{"compound": "RbO2", "space_group": "Immm", "method": "r2SCAN meta-GGA", "shortest O–O distance [angstrom]": 1.33, "minimum Rb–O interatomic distance [angstrom]": 2.83}